HSE06 (partly with r2SCAN force constants) + T-matrix predicts that a substitutional chlorine dopant in diamond (carbon) (net charge: -1, number of unpaired electrons: 2) (remark: not checked against measurements; leaves out scattering by the defect's spin or reorientation; from a small supercell, whose images affect the defect strongly) has a lowest phonon scattering resonance frequency (sharp or broad) from phase-shift analysis of 9.2 THz.
HSE06 (partly with r2SCAN force constants) + T-matrix gives V on C's site in 3C-SiC [F-43m] (charge +3, V relaxed off the site, like an interstitial beside a vacancy) (remark: not checked against measurements; the defect's scattering is probably a little low; a charged defect's resonance can depend on the cell's size) a lowest phonon scattering resonance frequency (sharp or broad) from phase-shift analysis of 4.4 THz.
r2SCAN + T-matrix predicts that Be on Hf's site in monoclinic HfO2 [P21/c] (charge -2, Be relaxed off the site, like an interstitial beside a vacancy) (remark: not checked against measurements; the defect's scattering is probably a little low; a charged defect's resonance can depend on the cell's size; the host's anharmonic force constants fit less well than usual) has a lowest phonon scattering resonance frequency (sharp or broad) from phase-shift analysis of 4.4 THz.
r2SCAN + T-matrix predicts that antimony incorporated on the gallium sublattice in monoclinic gallium sesquioxide (uncharged, at the octahedral gallium position) (remark: not checked against measurements) has a lowest phonon scattering resonance frequency (sharp or broad) from phase-shift analysis of 1.5 THz.